1. Cl-passivated Si(100)-2×1 with each dimer atom bonded to one Cl, reaction Cl* + HfCp(NMe2)3 → NMe2* + Hf(C5H5)Cl(NMe2)2 (HfCp(NMe2)3 = (cyclopentadienyl)tris(dimethylamido)hafnium), lateral cell area 1.18 nm², under 10 Pa of gas: transition-state theory on optB88-vdW//r2SCAN+rVV10 (remark: r2SCAN+rVV10 missed its lab check on sticking probabilities; a lower path may exist; an electron probably moves on adsorption) log10 of net reaction events per site per second at 150 °C, disregarding competing reactions -10.1, log10 of net reaction events per site per second at 250 °C, disregarding competing reactions -8.9, log10 of net reaction events per site per second at 350 °C, disregarding competing reactions -8.2, log10 of net reaction events per site per second at 450 °C, disregarding competing reactions -7.7
2. clean W(110), full inhibitor layer of butanethiol (bound by BuSH → C4H9S* + ½ H2), A = 1.48 nm², θ = 6.1 molecules nm⁻²: r2SCAN+rVV10 largest pinhole diameter after desorption of the least strongly bound molecule 3.0 Å, A_vdW/A_surface, with A_vdW the area covered by the molecules' van der Waals spheres 0.99, diameter of the largest gap in the layer 0.4 Å, mean molecular height above the surface, measured to the topmost atom 8.1 Å
3. a-MoO3 (4.1 OH/nm², model of Mo native oxide) vs. a-SiO2 (4.1 OH/nm²), initial uptake of bis(cyclopentadienyl)dihydridomolybdenum with no inhibitor, P_prec = 10 Pa: transition-state theory on rev-vdW-DF2//r2SCAN+rVV10 (no better than guessing on published processes) (remark: this method missed its lab check on sticking probabilities; first steps on ideal surfaces, not a film's selectivity; one patch of a glass that a learned potential made; the limits are for a further step that takes 1 s or no time; the slab has a lower form; this approach missed its lab check on selectivity; uptake on SiO2 may be too high; uptake on oxidised Mo is rough) lower-bound log₁₀ uptake-rate ratio, oxidised Mo/SiO2, at 150 °C -6.1, lower-bound log₁₀ uptake-rate ratio, oxidised Mo/SiO2, at 250 °C -7.7, lower-bound log₁₀ uptake-rate ratio, oxidised Mo/SiO2, at 350 °C -6.7, upper bound on log10(rox-Mo/r_SiO2) at 350 °C 5.9
4. bare Ru(0001), reaction Ir(MeCp)(chd) → Ir(MeCp)* + chd* (Ir(MeCp)(chd) = (1,3-cyclohexadiene)(methylcyclopentadienyl)iridium), 1.01 nm² cell: RPBE//r2SCAN+rVV10 (remark: not checked against measurements) reaction energy from the separated reactants to the adsorbed products, with the surface annealed -0.91 eV
5. amorphous Ta2O5 with 4.7 OH per nm², reaction MoCp2H2 → MoH(C5H5)2* + H* (MoCp2H2 = bis(cyclopentadienyl)dihydridomolybdenum), 1.27 nm² cell, gas at 10 Pa: transition-state theory on rev-vdW-DF2//r2SCAN+rVV10 (remark: this method missed its lab check on sticking probabilities; one patch of a glass that a learned potential made; the product can fall back, so it assumes a further step that takes 1 s; the slab has a lower form; with estimated vibrations) log10 of net reaction events per site per second at 150 °C, disregarding competing reactions -12.3, log10 of net reaction events per site per second at 250 °C, disregarding competing reactions -12.7, log10 of net reaction events per site per second at 350 °C, disregarding competing reactions -12.9, log10 of net reaction events per site per second at 450 °C, disregarding competing reactions -13.0
6. methylated amorphous SiO2 (a model of SiOCH), with 2.8 Si-CH3 and 1.4 OH per nm², carrying the product of O-H* + Mo(MeCp)(CO)2(NO) → O-Mo(CO)2(NO)* + MeCpH, reaction Mo(CO)2(NO)* + H2 → Mo(CO)(NO)(H2)* + CO, 1.45 nm² of surface per supercell: r2SCAN+rVV10 (remark: one patch of a glass that a learned potential made; the slab may have a lower form) qB(reacting Mo, TS) from Bader charge analysis 1.66 e, qB(reacting C, TS) from Bader charge analysis 1.14 e
7. dimerized (100) face of Si0.5Ge0.5 (2×1 reconstruction, every dimer atom singly H-terminated), reaction MoOCl4 → MoCl4* + O*, lateral cell area 1.22 nm², under 10 Pa of gas: transition-state theory on optB88-vdW//r2SCAN+rVV10 (remark: r2SCAN+rVV10 missed its lab check on sticking probabilities; a higher saddle may lie on the way; an electron probably moves on adsorption; one random arrangement of the alloy; other bonds change too; the product can fall back, so it assumes a further step that takes 1 s; with estimated vibrations) log10 of net reaction events per site per second at 150 °C, disregarding competing reactions -0.2, log10 of net reaction events per site per second at 250 °C, disregarding competing reactions -0.8, log10 of net reaction events per site per second at 350 °C, disregarding competing reactions -2.6, log10 of net reaction events per site per second at 450 °C, disregarding competing reactions -3.9
8. OH-covered wurtzite CoO(0001) (5.7 bridging OH/nm²) as a model for the native oxide on Co, reaction [C6H6N]* + Ru(tmm)(CO)3 → [C6H6N]Ru(tmm)(CO)2* + CO (Ru(tmm)(CO)3 = tricarbonyl(trimethylenemethane)ruthenium) at a full inhibitor layer of aniline (bound by aniline + OH* → C6H6N* + H2O; 3.6 per nm²), less one molecule per cell,, 1.40 nm² of surface per supercell: r2SCAN+rVV10 (remark: not checked against measurements; a higher saddle may lie on the way; from a constrained structure, not a true saddle; the constraint may raise the top) ETS relative to the separated reactants 2.91 eV, activation barrier relative to the adsorbed state 3.60 eV